amorphous In-Ga-Zn oxide (In:Ga:Zn = 1:4:1), O atom (of a hydroxyl; neighbours Ga at 1.85 Å (which has 4 O), In at 2.11 Å (5 O); H at 1.020 Å; 1.02 Å from the defect) at interstitial H (charge +1; as a hydroxyl; nearest metals In at 2.4 Å, Ga at 2.5 Å, Ga at 2.6 Å, Ga at 2.8 Å and Ga at 3.0 Å), 1 eV broadening, energy scale calibrated to ZnO's measured peak / LAK with a full core hole on r2SCAN geometries (remark: such values missed their lab check; a learned potential made the glass) / onset of the O K-edge absorption (where the cross-section reaches 0.25 Mb) 533.61 eV / centroid of the O K-edge absorption (over 528 to 548 eV) 539.82 eV / peak energy of the O K-edge absorption (1st of 3 peaks) 536.4 eV / peak energy of the O K-edge absorption (2nd of 3 peaks) 539.9 eV / peak energy of the O K-edge absorption (3rd of 3 peaks) 543.1 eV
In-Zn-O in the amorphous phase (In:Zn at. ratio 2:1), O atom (neighbours In at 2.07 Å (which has 5 O), In at 2.14 Å (6 O), In at 2.20 Å (6 O)), sample 5, generated by quenching, no defect introduced, smeared by 1 eV, energy axis anchored to the peak position measured for ZnO / r2SCAN with a full core hole (remark: such values missed their lab check; a learned potential made the glass) / onset of the O K-edge absorption (where the cross-section reaches 0.25 Mb) 530.94 eV / centroid of the O K-edge absorption (over 528 to 548 eV) 538.20 eV / peak energy of the O K-edge absorption (1st of 2 peaks) 533.2 eV / peak energy of the O K-edge absorption (2nd of 2 peaks) 538.6 eV
In-Ga-O in the amorphous phase (In:Ga at. ratio 1:5), O atom (neighbours Ga at 1.82 Å (which has 4 O), Ga at 1.89 Å (5 O), Ga at 2.04 Å (5 O)), defect-free melt-quenched model 3, after rearrangement to a lower-energy configuration, 1 eV broadening, energies calibrated against the measured peak of ZnO / r2SCAN with half a core hole (remark: such values missed their lab check; a learned potential made the glass) / onset of the O K-edge absorption (where the cross-section reaches 0.25 Mb) 532.90 eV / centroid of the O K-edge absorption (over 528 to 548 eV) 539.26 eV / peak energy of the O K-edge absorption (1st of 3 peaks) 535.1 eV / peak energy of the O K-edge absorption (2nd of 3 peaks) 538.5 eV / peak energy of the O K-edge absorption (3rd of 3 peaks) 541.3 eV
Ga-Zn-O in the amorphous phase (Ga:Zn at. ratio 1:5), O atom (neighbours Ga at 1.77 Å (which has 3 O), Zn at 1.96 Å (4 O), Zn at 2.02 Å (4 O); 1.86 Å from the defect) at an O vacancy (charge +2; the missing O was bonded to 1 Ga and 2 Zn; nearest metals Zn at 2.0 Å, Ga at 2.0 Å, Zn at 2.5 Å, Zn at 3.2 Å and Ga at 3.2 Å), spectral broadening 1 eV, measured ZnO peak used as the energy calibration standard / r2SCAN with a full core hole (remark: such values missed their lab check; a learned potential made the glass) / onset of the O K-edge absorption (where the cross-section reaches 0.25 Mb) 530.92 eV / centroid of the O K-edge absorption (over 528 to 548 eV) 538.66 eV / peak energy of the O K-edge absorption (1st of 5 peaks) 532.5 eV / peak energy of the O K-edge absorption (2nd of 5 peaks) 534.5 eV / peak energy of the O K-edge absorption (3rd of 5 peaks) 537.5 eV / peak energy of the O K-edge absorption (4th of 5 peaks) 543.1 eV
amorphous In-Ga-Zn-O (In:Ga:Zn = 1:1:2), O atom (neighbours Ga at 1.87 Å (which has 4 O), Zn at 2.00 Å (4 O), In at 2.04 Å (4 O); 2.48 Å from the defect) at an O vacancy (charge +2; the missing O was bonded to 1 In, 1 Ga and 1 Zn; nearest metals In at 2.2 Å, Ga at 2.3 Å, Zn at 2.4 Å, Zn at 3.2 Å and Zn at 3.3 Å), spectral broadening 1 eV, measured ZnO peak used as the energy calibration standard / r2SCAN with half a core hole (remark: such values missed their lab check; a learned potential made the glass) / onset of the O K-edge absorption (where the cross-section reaches 0.25 Mb) 530.68 eV / centroid of the O K-edge absorption (over 528 to 548 eV) 538.61 eV / peak energy of the O K-edge absorption (1st of 3 peaks) 531.4 eV / peak energy of the O K-edge absorption (2nd of 3 peaks) 537.0 eV / peak energy of the O K-edge absorption (3rd of 3 peaks) 546.1 eV
low-density amorphous structure of InGaZnO₄ at 4.75 grams per cubic centimetre, O atom (of those within 4 Å) whose 1s level changes most at an O vacancy (charge +2) / LAK with a full core hole on r2SCAN geometries (remark: such values missed their lab check; a learned potential made the glass; some sites aren't minima in HSE06; some sites include a lasting rearrangement of the glass) / onset of the O K-edge absorption (where the cross-section reaches 0.25 Mb, with 1 eV broadening, calibrated to ZnO's measured peak, mean over 36 sites) 531.57 eV / onset of the O K-edge absorption (where the cross-section reaches 0.25 Mb, with 1 eV broadening, calibrated to ZnO's measured peak, lowest of 36 sites) 529.71 eV / onset of the O K-edge absorption (where the cross-section reaches 0.25 Mb, with 1 eV broadening, calibrated to ZnO's measured peak, highest of 36 sites) 532.36 eV / scatter (1σ) of the onset of the O K-edge absorption (over 36 sites) 0.63 eV / onset of the O K-edge absorption (where the cross-section reaches 0.25 Mb, with 1 eV broadening, calibrated to ZnO's measured peak, mean over the 3 sites where it's bonded to 2 Ga and 1 Zn) 531.86 eV / onset of the O K-edge absorption (where the cross-section reaches 0.25 Mb, with 1 eV broadening, calibrated to ZnO's measured peak, mean over the 5 sites where it's bonded to 2 In and 1 Ga) 531.08 eV
Ga-Zn-O in the amorphous phase (Ga:Zn at. ratio 1:1), O atom (neighbours Ga at 1.86 Å (which has 4 O), Ga at 1.87 Å (4 O), Zn at 1.99 Å (4 O)), defect-free melt-quenched model 8, after rearrangement to a lower-energy configuration, 1 eV broadening, energies calibrated against the measured peak of ZnO / r2SCAN with half a core hole (remark: such values missed their lab check; a learned potential made the glass) / onset of the O K-edge absorption (where the cross-section reaches 0.25 Mb) 532.65 eV / centroid of the O K-edge absorption (over 528 to 548 eV) 539.20 eV / peak energy of the O K-edge absorption (1st of 3 peaks) 535.5 eV / peak energy of the O K-edge absorption (2nd of 3 peaks) 538.3 eV / peak energy of the O K-edge absorption (3rd of 3 peaks) 546.7 eV
amorphous Ga-Zn oxide (Ga:Zn = 1:2), O atom (neighbours Ga at 1.85 Å (which has 4 O), Ga at 1.92 Å (4 O), Zn at 1.96 Å (4 O); 2.76 Å from the defect) at an O vacancy (charge 0; the missing O was bonded to 2 Ga and 1 Zn; nearest metals Zn at 1.5 Å, Ga at 1.9 Å, Ga at 2.4 Å, Zn at 3.2 Å and Zn at 3.4 Å), 1 eV broadening, energy scale calibrated to ZnO's measured peak / r2SCAN with a full core hole (remark: such values missed their lab check; a learned potential made the glass) / onset of the O K-edge absorption (where the cross-section reaches 0.25 Mb) 532.30 eV / centroid of the O K-edge absorption (over 528 to 548 eV) 538.59 eV / peak energy of the O K-edge absorption (1st of 3 peaks) 534.4 eV / peak energy of the O K-edge absorption (2nd of 3 peaks) 538.3 eV / peak energy of the O K-edge absorption (3rd of 3 peaks) 542.0 eV